W(100) without adsorbates, one impact of a neutral 8 eV He atom, incident along the normal, on a line that passes 1.41 Å from W at the top and 1.74 Å from W at the top, slab at 0 K, at the moment of the greatest force on the projectile
functional: PBEsol on r2SCAN geometries
remark: not checked against measurements; one trajectory, not a mean
potential energy referenced to the undisturbed surface and a distant projectile: 6.43 eV

Pt(111) without adsorbates, one impact of a neutral 6.8 eV Xe atom, incident angle 30° (0° = normal), undeflected path 1.38 Å from one Pt and 1.69 Å from a second, both in the topmost layer, sample at 0 K, frame with the highest force on the projectile
functional: PBEsol on r2SCAN geometries
remark: not checked against measurements; one trajectory, not a mean
potential energy referenced to the undisturbed surface and a distant projectile: 3.13 eV

initially bare Si(100), with buckled dimers (p(2×2)), after adding 13.5 F per nm², one impact of a neutral 25 eV Ar atom, incident along the normal, on a line that passes 0.72 Å from F 1.0 Å above the top and 1.81 Å from Si 0.2 Å below the top, slab at 0 K, at the moment of the greatest force on the projectile
functional: r2SCAN+rVV10 on r2SCAN geometries
remark: not checked against measurements; one trajectory, not a mean
potential energy referenced to the undisturbed surface and a distant projectile: 8.59 eV